Calculated properties

Q: What does r2SCAN+SOC give for LaAuS$_{2}$ (Pnnm) (remark: doubtful: it includes the strain energy of another functional's geometry)?
A: The formation energy is -1.61 eV atom⁻¹.

Task: estimate the SOGGA result for HgZn3S2Se2 (Pm).
Answer: lowest optical-branch frequency at the BZ center (negative for an imaginary mode) 30.67 cm-1

Q: What does PBEsol give for NaAg2ScCl6 (R-3) (+2% uniaxial strain along [1-100]) (remark: without LO-TO splitting)?
A: The top zone-centre optical mode is 279 cm-1.

Task: estimate the HSE06 result for ordered HgS$_{0.5}$Se$_{0.25}$Te$_{0.25}$ (I$\bar{4}$2m).
Answer: volume per atom 29.2 Å³/atom